Computed values

Calculations on a Ga atom (bonded to 5 O at 1.88 to 2.09 Å) in a-InGaZnO (In:Ga:Zn = 1:3:2) (quenched, defect-free, sample ID 6) with r2SCAN (remark: such values missed their lab check; a learned potential made the glass) yield a ⁷¹Ga quadrupolar coupling constant C_Q of -13.7 MHz and an asymmetry parameter η of the electric field gradient tensor of 0.43.
With r²SCAN+rVV10, we obtain for a neutral O atom on Sb's site in bare GaSb(110) (1.58 nm² simulation cell) (remark: this method missed its lab check; includes a rearrangement of the surface; the dopant has lost some of that site's bonds) an E_seg(6→surface), negative = favourable of -1.21 eV, an E(layer 2) − E(layer 6) of -0.67 eV, a segregation energy, 6th atomic layer → 3rd atomic layer (negative = favourable) of -0.02 eV and a segregation energy to the 4th atomic layer from the 6th (negative = energetically favored) of -0.11 eV.
With r²SCAN+rVV10, we obtain for the reaction Ta-N-H* + TaCl5 → Ta-N-TaCl4* + HCl (next cycle's ligand exchange; following N-H* + TaCl5 → N-TaCl4* + HCl and then N-TaCl4* + NH3 → N-TaCl3(NH2)* + HCl and then N-TaCl3(NH2)* + NH3 → N-TaCl2(NH2)2* + HCl and then N-TaCl2(NH2)2* + NH3 → N-TaCl(NH2)3* + HCl and then N-TaCl(NH2)3* + NH3 → N-Ta(NH2)4* + HCl; the grafted Ta is bonded to one NH of the surface) on NH2/NH-terminated β-Si3N4(0001) (6.0 and 6.0 nm⁻², respectively) (computational cell spanning 1.50 nm^2) a difference in surface-normal dipole per cell, reacted surface without any gaseous product minus the step's starting surface (positive towards the vacuum) of -1.22 e Å.
Calculations on titanium in an interstitial position (Ti_i) in zinc-blende cadmium(II) telluride with r²SCAN+rVV10 with HSE06 band edges (remark: a lower state may be missing) yield a no-phonon line energy for hole trapping by the defect in charge state +1 of 1.00 eV, a lattice relaxation energy for hole capture by the +1 charge state of 0.20 eV, an average phonon energy ⟨ħω⟩ for hole trapping at a defect of charge +1 of 15 meV, a lower-bound Huang-Rhys factor for capture of a hole by the defect with charge +1 of 13.1, a classical barrier height E_b for nonradiative h⁺ capture at q = +1 of 0.78 eV and a PL FWHM (300 K, hole capture, initial charge +1) of 0.24 eV.
Calculations on an O atom (bonded to 2 In and 1 Ga; 3.91 Å from the defect) at an O vacancy (charge 0; the missing O was bonded to 3 Ga; nearest metals Ga at 1.5 Å, Ga at 2.0 Å, Ga at 2.1 Å, In at 3.5 Å and Ga at 3.7 Å) in amorphous ternary oxide containing indium and gallium in a mole ratio of 1 to 5 with r2SCAN (remark: such values missed their lab check; a learned potential made the glass) yield a ¹⁷O NMR quadrupolar coupling parameter C_Q of 4.04 MHz and an asymmetry parameter η of the electric field gradient tensor of 0.48.
With r2SCAN, we obtain for Sb on N's site in Ta4N5 in I4/m (the lowest of the inequivalent sites, rich limits set by the pure elements or spontaneous vacancies, ignoring other compounds) (remark: not checked against measurements) a heat of solution of bulk antimony at the Ta-rich limit of 5.80 eV and a heat of solution of bulk antimony at the N-rich limit of 7.37 eV.
With r²SCAN+rVV10, we obtain for the band of the antisymmetric Hf-O stretch of O bonded to Hf and three Zn (mixed with the Zn-O stretch of O bonded to Hf and three Zn; one mode per cell) at the reacting site after the step HfCl4 → HfCl3* + Cl* on bare wurtzite ZnO(10-10) (1.3 nm² cell) (remark: such values missed their lab check in r2SCAN+rVV10; the product may have lower forms; less sure, as it couples to atoms that were held) a band position (harmonic approximation) of 539 cm⁻¹.
Calculations on a rutile TiO2 supercell (16 formula units) with 1 Ga and 1 V substituting for Ti atoms (most stable of the configurations tested, unstressed, monoclinic Cm) with DD-PBE0 on r²SCAN+rVV10 geometries (remark: not checked against measurements) yield a computed bandgap of 2.73 eV.
Calculations on vacancy-mediated nickel diffusion in ZrSi2 (zirconium disilicide) in Cmcm (on Zr's site, paired with a Zr vacancy, axes c < a < b, rich limits from the pure elements or spontaneous vacancy formation, competing phases ignored) with r2SCAN (remark: this method missed its lab check; diffusion in real samples may be far faster) yield a Q with thermal equilibrium vacancies (Zr-rich limit) of 6.31 eV and a Q with thermal equilibrium vacancies (Si-rich limit) of 4.73 eV.
Calculations on the reaction MoF6* → MoF5* + F* on Si-terminated Mo3Si(110) precovered with 5.9 CH3 per nm² (1.35 nm² cell) with harmonic transition-state theory on RPBE//rev-vdW-DF2 (remark: the layer rearranges into a higher form than its reference, and a lower one may exist; any barrier to entering the layer is left out; DFT didn't follow the whole path; may be too fast, as any rise to the separated fragments isn't counted) yield a log10 of the probability of reaction per impinging gas molecule at 300 °C, provided the layer does not block it of -15.4.
Calculations on Pd on Ti's site in tetragonal SrTiO3 in I4/mcm (charge -2, spin 1, about Ci symmetry, nucleus: Ti with 6 O at 1.80 to 2.02 Å, 3.9 Å from the atom with the most spin, mean of 4 alike) with r²SCAN on HSE06 geometries (remark: hardly checked against measurements for such a metal; some of the distortion may be the host's own; the orbital term is left out, and may be large; in a test radical the isotropic part was over 25% off the all-electron value) yield an axial component of the ⁴⁷Ti hyperfine tensor, (A∥ − a_iso)/2 of -0.70 MHz.
With ωB97M-V//ωB97X-D3(BJ), we obtain for the metathesis reaction HfCl4 + In(CH3)3 → Hf(CH3)Cl3 + In(CH3)2Cl in the gas phase a κ_Eckart (highest TS, 100 °C) of 1, a κ_Eckart (highest TS, 200 °C) of 1, a κ_Eckart (highest TS, 300 °C) of 1 and a κ_Eckart (highest TS, 400 °C) of 1.
Calculations on a Si vacancy near the interface of Al2O3 on Si(001) (4.6 Å into the Si from interface 2, the lower (001) face of Si against Al2O3, at a site bonded to 4 Si) with HISS (remark: one site in one model; a nearby site is lower; a lower state of another sort isn't counted; not converged with the cell's size; the same calculation in HSE06 missed its lab check) yield an E(-1/-2) − E_V, with E_V of Si of 1.24 eV.
Calculations on one impact of a neutral 25 eV F atom on monolayer MoS2 (projectile launched perpendicular to the surface, aimed to miss one top-layer sulfur atom by 1.44 Å and another by 1.89 Å, 0 K target, depths taken from the highest host atom, negative above it) with r²SCAN molecular dynamics (remark: one trajectory, not a mean) yield a distance from the projectile to the nearest atom at 25.6 fs of 1.72 Å, a distance from the projectile to the nearest atom at 34.8 fs of 1.83 Å, a distance from the projectile to the nearest atom at 45.3 fs of 1.52 Å, a distance from the projectile to the nearest atom at 60.6 fs of 2.45 Å and a distance from the projectile to the nearest atom at 70.8 fs of 3.35 Å.
With rev-vdW-DF2, we obtain for the reaction Ru(C2H5)Cp(CO)2* → Ru(C2H5)Cp(CO)* + CO* on Ru(0001) precovered with 10.1 O per nm² (periodic surface cell of 1.59 square nanometres) (remark: this method missed its lab check on clean surfaces' barriers; any barrier to entering the layer is left out) an E_TS relative to the gas-phase reactant of -1.15 eV.
With B2GP-PLYP-D3(BJ)//ωB97X-D3(BJ), we obtain for gaseous Pt(CO)3(py) (name: tricarbonyl(pyridine)platinum) (remark: not checked against measurements) a vertical ionization potential of 8.35 eV, an adiabatic ionization energy (AIE) of 7.21 eV, an AEA to a weakly bound anionic complex of fragments of 1.23 eV and an anion VDE (anion is a weakly bound complex of fragments) of 1.71 eV.
With r2SCAN, we obtain for the magnesium–oxygen complex (Mg_Ga–O_P) in zinc-blende gallium monophosphide in F-43m (net charge -2 e) (remark: such values missed their lab check, which had only other elements; one k-point can split like atoms by about 0.3 eV) a Ga 2p core-electron binding energy shift ΔCEBE referenced to defect-free bulk (initial-state model, mean of 2 atoms at a distance of 2.5 Å from the defect centre) of -0.40 eV, a defect-induced change in the 2p binding energy of one gallium atom 2.7 Å from the center of the defect (initial-state model, relative to the perfect crystal) of -1.34 eV, a defect-induced change in the 2p binding energy of one phosphorus atom 2.9 Å from the center of the defect (initial-state model, relative to the perfect crystal) of -1.11 eV, a P 2p core-electron binding energy shift ΔCEBE referenced to defect-free bulk (initial-state model, mean of 2 atoms at a distance of 3.3 Å from the defect centre) of -1.12 eV, a P 2p core-electron binding energy shift ΔCEBE referenced to defect-free bulk (initial-state model, mean of 2 atoms at a distance of 3.6 Å from the defect centre) of -0.57 eV and a P 2p core-electron binding energy shift ΔCEBE referenced to defect-free bulk (initial-state model, mean of 2 atoms at a distance of 3.8 Å from the defect centre) of -0.39 eV.
Calculations on silver incorporated on the niobium sublattice (Ag_Nb) in NbC (columbium carbide) in Fm-3m with r2SCAN (remark: not checked against measurements) yield a solution energy of Ag relative to bulk Ag and bulk Nb of 5.85 eV.
With rev-vdW-DF2//r²SCAN+rVV10, we obtain for the etch step (*O)2SiF2 + Cl2(g) → (*O)SiClF2 + *OCl (Cl2 breaking the Si-O back bond; once the site has reacted with 1 HF) on α-cristobalite SiO2(101) with a surface F concentration of 4.9 × 10¹⁴ atoms/cm² (lateral cell size: 1.63 nm²) (remark: not checked against measurements) an E_ads of the reactant (negative if bound) of -0.23 eV, an energy change on forming the product from the separated reactants of 1.00 eV and a reaction energy at the most favourable site found (product relative to separated reactants) of 0.95 eV.
With DD-PBE0 on HSE06 geometries, we obtain for aluminum incorporated on the yttrium sublattice (Al_Y) in C-type yttrium sesquioxide (charge +2, spin 1, on the Y site with 6 O at a mean 2.28 Å, about C2 symmetry, nucleus: Al with 4 O at 1.82 to 1.86 Å, part of the defect, 2.89 Å from the atom with the most spin) (remark: the isotropic part lacks core polarization) an isotropic ²⁷Al HFCC of -4.63 MHz and a b(²⁷Al) = (A_∥ − A_iso)/2 of 0.20 MHz.
Calculations on a surface Ti atom (bonded to 5 O, and to O of the adsorbate; 1.3 Å below the adsorbate-free surface's top heavy atom) beside the adsorbed product of the step O-TiI3* + H2O → O-TiI2(OH)* + HI (earlier: TiI4 binds at O-H and loses I as HI) on hydroxylated anatase TiO2(001) surface (4.7 terminal OH/nm²) (θ = 0.78 nm⁻²) with r²SCAN ΔSCF on r²SCAN+rVV10 geometries (remark: its lab check passed, but had no case like this; the real surface's full reconstruction is left out; the product may have lower forms; less sure for a transition metal in a compound) yield a Ti 2p3/2 CLS in the initial-state approximation, relative to the substrate peak of -0.12 eV.
Calculations on Ge–O bond cleavage in Ge(OH)-OGeOH (a cluster model of GeO) by H3PO4 in aqueous solution (3 added explicit waters, c(etchant) = 1 mol/L, along the associative path) with r²SCAN-D4/SMD//B3LYP-D4 (remark: this method missed its lab check; no saddle was found, so a constrained structure stands in for it) yield a ΔG_TS1 relative to the sum of the isolated reactants (Ge–O bond making, T = 25 °C) of 7.0 kJ mol⁻¹ and a Gibbs energy of the third transition state relative to the separated reactants (Ge-O forms and Ge-O breaks, 25 °C) of -6.8 kJ/mol.
With r2SCAN, we obtain for a (100)-oriented surface of SiC (carborundum) in F-43m (19.6 Å slab, cut between atomic planes 1.09 Å apart, with Si outermost on one side and C on the other, reconstructed in a cell of 4.35 × 4.35 Å, on the side cut with C outermost, for the outermost C atom) (remark: may depend on the slab's thickness) a q_Bader of -0.76 e and a closest C–C separation of 1.228 Å.
With rev-vdW-DF2//r²SCAN+rVV10, we obtain for the removal of one surface atom as GaCl3(g) on GaN (10-10) slab with every top Ga bonded to one NH2 and every top N to one H, after swapping 4.1 NH2/nm² for Cl (in-plane supercell area: 0.99 nm2) (remark: not checked against measurements; an upper bound) an energy required for removal at the least strongly held site found, any ligands being taken from the surface of 8.90 eV.
Calculations on Cu on Ge's site in diamond-cubic Ge in Fd-3m (at the measured lattice, charge 0, spin 1/2, about Cs symmetry, nucleus: Ge with 4 Ge at 2.45 to 2.46 Å, 3.99 Å from the atom with the most spin, mean of 2 alike) with PBEsol on HSE06 geometries (remark: probably depends on the cell's size; sensitive to the k-mesh) yield a Voronoi atomic spin population ρ of 0.032 electrons.
With PBEsol on r²SCAN geometries, we obtain for a single interstitial Sn atom in a-Ta50Si20N30 (atom relaxed after insertion at the largest voids, unweighted mean over sites) (remark: the same calculation in r2SCAN missed its lab check; a learned potential made the glass; an estimate, as the glass settled further at some sites; single hops understate the barrier to diffusion) an E_sol(TS) of the lowest-barrier hop, ref. bulk Sn of 3.57 eV.
With CCSD(T)//ωB97X-D3(BJ), we obtain for the gas-phase dissociation InMe2(SiMe3) → InMe(SiMe3) + CH3 (remark: not checked against measurements) a bond dissociation energy (BDE) at 0 K of 2.67 eV.
Calculations on the adsorbed product of the step O-H* + O-Si(SiCl3)Cl2* → (O)2Si(SiCl3)Cl* + HCl (earlier: Si2Cl6 binds at O-H and loses Cl as HCl; SiCl3 = trichlorosilyl) on hydroxylated α-Al2O3(0001), with 15.3 bridging OH per nm² (coverage 0.73 per nm²) with r²SCAN on r²SCAN+rVV10 geometries (remark: the product may have lower forms) yield a change in the vacuum energy level from the adsorbate-free to the adsorbate-covered surface of 1.04 eV.
With HSE06, we obtain for Ga on As's site next to S on As's site in zinc-blende GaAs in F-43m (in its lowest form at each charge) (remark: the spin is unsure) a change in defect formation energy at -1.5% volumetric strain under hydrostatic deformation, charge state +1, Fermi level at the VBM of 20 meV, a change in defect formation energy at +1.5% volumetric strain under hydrostatic deformation, charge state +1, Fermi level at the VBM of -23 meV, an E_f(ε) − E_f(0) for charge state q = +1 with E_F at the VBM, biaxial strain ε = -2% in the (001) plane, most favorable orientation of 30 meV, an E_f(ε) − E_f(0) for charge state q = +1 with E_F at the VBM, biaxial strain ε = +2% in the (001) plane, most favorable orientation of 57 meV, an E_form(ε = -1%) − E_form(ε = 0), uniaxial σ ∥ [110], q = +1, E_F = E_V, lowest-energy orientation of 43 meV and an E_form(ε = +1%) − E_form(ε = 0), uniaxial σ ∥ [110], q = +1, E_F = E_V, lowest-energy orientation of -6 meV.
With r2SCAN, we obtain for a Zn atom (bonded to 4 O; 3.71 Å from the defect) at an O vacancy with one H 2.2 Å away (charge -1; as H on metal; the missing O was bonded to 1 Ga and 3 Zn; the metals nearest to the vacant site are Zn at 1.5 Å, Zn at 1.9 Å, Zn at 2.1 Å, Ga at 2.3 Å and Ga at 3.4 Å) in amorphous ternary oxide containing gallium and zinc in a mole ratio of 1 to 1 (remark: such values missed their lab check; a learned potential made the glass; the structure isn't a minimum in HSE06; metals trap two of the electrons; the sign means little, as η is near 1) a ⁶⁷Zn C_Q of 13.5 MHz and an asymmetry parameter η of the electric field gradient tensor of 0.97.
With rev-vdW-DF2, we obtain for Pt(CH3)3Cp adsorbed on Si-terminated PtSi(011) (axes b < a < c) precovered with 17.7 Pt per nm² (periodic surface cell of 1.58 square nanometres) a sum of net atomic Bader charges over the adsorbate of 0.27 e, a work-function difference between the surface with and without the adsorbate of -1.02 eV and a highest-frequency harmonic mode of the adsorbate of 3136 cm⁻¹.
Calculations on the reaction Si-N + CH3OH → Si-OCH3 + H-N of one molecule with one Si-N bond in SiBCN (amorphous, 8 at% H, model formula Si28B24N54C8H10) (at one 1.84 Å bond selected for low transition-state and product energies, attacked Si coordinated by 4 N, leaving N by 3 Si, Si–N–Si angles of 108° and 129° to the breaking bond) with r²SCAN on r²SCAN+rVV10 geometries (remark: not checked against measurements; the glass is a bond-switching model; this glass's gap and easiest reactions may be those of defects) yield an energy of the pre-reaction complex relative to the gas-phase molecule and the bare glass of -0.65 eV.